Simulation summary

When Sc on Si's site in Si2N2O (Cmc21) (charge 0, spin 1/2, about C1 symmetry, nucleus: Si with 1 O at 1.62 Å and 3 N at 1.71 to 1.75 Å, 1.75 Å from the atom with the most spin) is calculated with HSE06 (remark: the isotropic part lacks core polarization), the ²⁹Si HFC A$_{xx}$ (principal value of smallest magnitude) is 26.6 MHz, the median-magnitude eigenvalue of A(²⁹Si) is 27.0 MHz and the ²⁹Si A-tensor eigenvalue of greatest magnitude is 27.3 MHz. When Pca2₁ Hf$_{0.5}$Zr$_{0.5}$O$_2$ with Y on 6.25% and W on 3.12% of the cation sites (stress-free, one quasi-random Zr15Hf14Y2WO64 cell) is calculated with PBEsol, the mean static dielectric constant at fixed strain is 25.1, the static dielectric constant along the long a axis at fixed strain is 21.9, the static dielectric constant along b at fixed strain is 27.9 and the κ along the polar axis c (static, fixed strain) is 25.5. We ran r²SCAN+rVV10 on BaTiO$_3$ (perovskite, 8 f.u. cell, 1 Ce in place of Ti) (stress-free, space group R3m) (remark: not checked against measurements) and found that its average Ba bond length is 2.871 angstrom, its minimum first-shell bond length R$_{min}$ of Ba is 2.752 angstrom, its Ba-site ECoN is 11.7, its largest barium shift from the ideal position is 0.19 angstrom, its average Ti bond length is 1.917 angstrom and its minimum first-shell bond length R$_{min}$ of Ti is 1.837 angstrom. We ran rev-vdW-DF2 on an ordered monolayer of the carboxylic acid C13H10O2 (R-COOH → RCOO* + ½ H2, R = biphenyl-4-yl) on Ir(111) (clean surface) (5.24 molecules per nm², 2 per cell) and found that its avg. no. of bonds to substrate is 2 per molecule and its mean bond length between adsorbate O and surface Ir is 2.11 angstrom. We ran r²SCAN molecular dynamics on the recoil ejection of I from the surface of Si(111) with one Si-H bond per outermost atom, of which 5.2 per nm² are converted to Si-I (kick along the outward normal to the I atom, which has 1 I-Si bond to the surface and is outermost, 1.15 nm² cell at 0 K, one trajectory after a recoil of 3.7 eV) and found that its rise in potential energy 22.79 fs into the simulation is 0.60 eV, its rise in potential energy 49.19 fs into the simulation is 1.37 eV, its rise in potential energy 79.99 fs into the simulation is 2.26 eV, its rise in potential energy 123.99 fs into the simulation is 2.98 eV and its rise in potential energy 183.39 fs into the simulation is 2.66 eV. We ran LAK on r²SCAN geometries on an O atom (bonded to 2 Ga and 1 Zn; 2.76 Å from the defect) (the lower in coupling of 2 such) at an O vacancy with one H 3.6 Å away (charge -1; as H on metal; the missing O was bonded to 2 Ga and 1 Zn; the metals nearest to the vacant site are Ga at 1.5 Å, Ga at 1.6 Å, Zn at 2.1 Å, Ga at 3.2 Å and Ga at 3.2 Å) in a-GaZnO (Ga:Zn = 2:1) (remark: such values missed their lab check; a learned potential made the glass; metals trap two of the electrons; includes a lasting rearrangement of the glass) and found that its ¹⁷O quadrupole coupling constant (C_Q) is 4.75 MHz. We ran HSE06 on r²SCAN+rVV10 geometries on Ga-substituted Zn$_{0.67}$Mg$_{0.33}$O in the rocksalt structure (cation-site occupancy: 4.17% Ga, 2.08% compensating vacancies) (stress-free, one quasi-random Zn29Mg16Ga2O48 cell) (remark: not checked against measurements) and found that its ΔE$_v$ relative to wurtzite (anion alignment) is -0.23 eV and its conduction band minimum relative to that of the wurtzite phase, anion-aligned is 0.62 eV. When aqueous Si-N acid hydrolysis of SiF$_3$-NHSi(NH$_2$)$_3$ (SiN cluster model) with H$_3$O⁺ (3 further explicit waters, etchant at 1 mol/L, associative path) is calculated with ωB97M-V/SMD//B3LYP-D4 (remark: this method missed its lab check; the change with temperature is unreliable; ωB97M-V's Si-N barriers are far below those from measured etch rates), the Gibbs free energy barrier at 80 °C (largest rise from the reactants or any preceding minimum) is 34.7 kJ mol⁻¹, the lg(k/s⁻¹) per bond from Eyring theory at 80 °C and c(etchant) = 1 mol/L is 7.7, the Gibbs free energy barrier at 160 °C (largest rise from the reactants or any preceding minimum) is 36.2 kJ mol⁻¹ and the lg(k/s⁻¹) per bond from Eyring theory at 160 °C and c(etchant) = 1 mol/L is 8.6. We ran rev-vdW-DF2 on the surface reaction AlCl3* → AlCl2* + Cl* over Al3Sc(111) (Al/Sc termination) at an acac coverage of 2.5 per nm² (2.03 nm² cell, acac: acetylacetonate) (remark: this method missed its lab check on clean surfaces' barriers; the layer rearranges into a higher form than its reference, and a lower one may exist; the barrier may be too high, as the path starts above the reactants' lowest state) and found that its E$_a$ from the adsorbed reactant is 0.59 eV. We ran TASK on interstitial H near the interface of Al2O3 on cation-terminated In0.5Ga0.5As(001) (0.4 Å into the amorphous Al2O3 from interface 1, the upper cation-terminated (001) face of In0.5Ga0.5As against Al2O3, bonded to 1 O at charge +1, bonded to 1 In at charge -1) (remark: one site in one model; includes a wider rearrangement of the stack; not converged with the cell's size; the same calculation in HSE06 missed its lab check) and found that its ε(+1/-1) − E$_{VBM}$, In$_{0.5}$Ga$_{0.5}$As is 0.75 eV. When a defect pair of a germanium vacancy and interstitial fluorine in diamond-cubic Ge (Fd-3m) (at the measured lattice, charge -1, spin 1, about Cs symmetry, nucleus: Ge with 4 Ge at 2.45 to 2.53 Å, 4.39 Å from the atom with the most spin, mean of 2 alike) is calculated with DD-PBE0 on HSE06 geometries (remark: the ground state is unsure; probably depends on the cell's size; the isotropic part lacks core polarization), the isotropic component of the germanium-73 hyperfine tensor is -14.6 MHz and the ⁷³Ge dipolar hyperfine constant T (A∥ = a$_{iso}$ + 2T) is -1.14 MHz. When a defect pair of calcium incorporated on the aluminum sublattice and lithium incorporated on the aluminum sublattice in wurtzite AlN (charge -2, spin 1/2, about Cs symmetry, nucleus: Ca with 5 N at 2.16 to 2.78 Å, part of the defect, 2.16 Å from the atom with the most spin) is calculated with DD-PBE0 on HSE06 geometries, the C$_Q$(⁴³Ca) is 2.02 MHz and the local spin population from Voronoi analysis is 0.043 electrons. When C on S's site next to C on S's site in 2H-MoS2 (P63/mmc) (2H polytype, at the measured lattice, charge -2, D3h symmetry, local vibrational mode: the 3rd highest of 4, shared by the defect's C and C, 2-fold degenerate) is calculated with r²SCAN, the harmonic frequency ω is 689 cm^-1, the harmonic vibrational wavenumber (fewer displacements, as in the comparison of functionals) is 691 cm^-1 and the ω$_{harm}$ (both defect ¹²C → ¹³C) is 662 cm^-1. When the formation of InF$_2$(OOH)(H$_2$O) and In(OH)$_3$(H$_2$O) from H$_2$O$_2$ and In(OH)$_2$(OInF$_2$(H$_2$O))(H$_2$O) in aqueous solution (undissociated molecules at 1 mol/L in pure water, no explicit solvent) is calculated with r²SCAN-D4/SMD//B3LYP-D4 (remark: checked against only a few measurements), the Δ$_r$G(25 °C) is 53.0 kJ mol⁻¹. We ran HSE06 (relaxed in HSE06) + transition-state theory with r²SCAN prefactors on interstitial O in amorphous Ga-Zn oxide (Ga:Zn = 5:1) (mean over sites) (remark: a learned potential made the glass; not checked against measurements; it may sooner change its charge at most sites; a lower hop is often missed) and found that its lg of the lowest-barrier O-O bond exchange rate to another O pair in s⁻¹, charge 0, at 100 °C is -5.7, its lg of the lowest-barrier O-O bond exchange rate to another O pair in s⁻¹, charge 0, at 250 °C is -0.3 and its lg of the lowest-barrier O-O bond exchange rate to another O pair in s⁻¹, charge 0, at 400 °C is 2.7. We ran HSE06 on a defect pair of iron incorporated on the gallium sublattice and lithium incorporated on the gallium sublattice in hexagonal GaN (charge +1, spin 3, about Cs symmetry) (remark: may be spin-contaminated) and found that its total spin population on the Fe atoms is 3.78 electrons, its total spin population on the Ga atoms is 0.09 electrons, its total spin population on the Li atoms is 0.07 electrons and its total spin population on the N atoms is 2.07 electrons.